Calculated properties

| formula | space group | case | method | result |
|---|---|---|---|---|
| CrYTeO₆ | P3̄1c, trigonal | - | r²SCAN+U | G-modulus 80 GPa; Young modulus 205 GPa |
| ordered CuGaSe₁.₅S₀.₅ | C2, monoclinic | temperature: 300, mass of: Cu, mass: 107.9 | Boltzmann equation in r²SCAN, with Cu's mass set to 107.9 | coherence fraction κC/(κP + κC) at 300 K from r2SCAN BTE calculations with one element's mass modified 1.76 %; four-phonon contribution to the total scattering rate of heat-carrying phonons at 300 K with one element's mass modified (BTE, r2SCAN) 11.1 %; phonon mean free path at 50% cumulative lattice thermal conductivity at 300 K (BTE, r2SCAN, one element's mass changed) 197.4 nm; lattice thermal conductivity along the a axis at 300 K from the Boltzmann transport equation in r2SCAN with the atomic mass of one element changed 4.95 W/mK; κl,b (300 K, BTE, r2SCAN, mass substitution on one element) 4.59 W/mK; κph ∥ c (300 K, phonon BTE, DFT-r2SCAN, modified mass for one element) 4.59 W/mK |